C12H4F4Cl2O2 (space group #2) by r2SCAN+D3(BJ) (remark: without LO-TO splitting) -> highest Γ-point phonon frequency 3203 cm⁻¹
In2Te (space group #42), sheared by +5.4% between the [100] and [010] axes by PBEsol+D3(BJ) -> DOS within ~0.2 eV of EF 0.325 states/eV per atom, average vF 6.935 10⁵ m/s